Crystal	Symmetry	Case	Functional	Result
Sc2NO	R-3m	-	r2SCAN+SOC	density of states within about 0.2 eV of the Fermi level 0.265 states/eV per atom
bismuth oxytelluride	No. 139	+0.5% [110] uniaxial strain	PBEsol	density of states within about 0.2 eV of the Fermi level 0.058 states/eV per atom; energy relative to the unstrained cell 0.175 meV/atom; uniaxial stress, positive in tension 0.682 GPa